Computed values

Formula & Space group & Case & Functional & Remark & Result \\
\hline
rhombohedral Al$_{3}$GaCdSb$_{4}$Se & R3m & - & HSE06 & - & theoretical lowest direct bandgap 1.32 eV \\
monoclinic Bi$_{2}$SrO$_{4}$ & C2/m & - & G0W0 with the Bethe-Salpeter equation (from r²SCAN) & - & lowest direct exciton energy (G0W0+BSE) 3.94 eV; theoretical electron–hole binding energy counted in the optical gap E$_{opt}$ 0.38 eV \\
tetragonal V$_{8}$InY$_{7}$O$_{32}$ & I$\bar{4}$ & - & r2SCAN & - & net spin moment 0.0 μB per atom \\
Ag2SiS3 & Cmc21 & - & r2SCAN & - & theoretical lowest direct bandgap 2.14 eV \\
Mg8Hg16Cd7GeS32 & I-42m & (110) surface & r2SCAN & - & surface energy 0.3 J m⁻² \\
cubic InIr$_{7}$(211) surface & Fm$\bar{3}$m & - & r2SCAN & - & surface energy 2.4 J m⁻² \\
orthorhombic BaTeS$_{3}$(010) surface & Pnma & - & r2SCAN & - & surface energy 0.3 J m⁻² \\
orthorhombic SnHf$_{2}$Sb$_{3}$ & Pmn2$_{1}$ & - & r²SCAN+rVV10 & - & net spin moment 0.0 μB per atom \\
rhombohedral Ru$_{4}$Co$_{3}$(10$\bar{1}$0) surface & R$\bar{3}$m & - & r2SCAN & - & vacuum work function 4.7 eV \\
tetragonal Ga$_{3}$Nb$_{5}$ & I4/mcm & - & r2SCAN & - & theoretical density 8.32 g/cm^3; energy relative to the most stable decomposition products 10 meV/atom; cohesive energy per atom 5.50 eV per atom; N(E$_{F}$) 0.52 per eV per atom \\
cubic Ru$_{2}$Gd$_{2}$O$_{7}$ & Fd$\bar{3}$m & interstitial Br atom & r2SCAN & with the framework broken & E$_{b}$ of one added Br atom -5.59 eV \\
tetragonal Th$_{2}$Sb$_{3}$Se & P4mm & - & r²SCAN+rVV10 & - & compression modulus 84 GPa \\
hexagonal Ta$_{7}$LaO$_{19}$ & P$\bar{6}$c2 & - & HSE06 & - & theoretical lowest direct bandgap 4.75 eV; theoretical density 8.44 g/cm^3; energy relative to the most stable decomposition products -12 meV/atom \\
Fe3Si & Fm-3m & - & r2SCAN & - & compression modulus 175 GPa \\
tetragonal Al$_{5}$Ti$_{2}$Sc & I4/mmm & - & r2SCAN & - & square root of the Fermi-surface average of v_F² 3.86 10⁵ m/s; a-axis plasma energy ħω_p 3.83 eV; plasma energy along the b direction 3.83 eV; plasma energy along the c direction 3.06 eV \\
tetragonal Ag$_{3}$MgLi(001) surface & P4/mmm & slab: large & r2SCAN & - & energy of oxygen adsorption with the regularized-restored SCAN (r²SCAN) functional -1.644 eV \\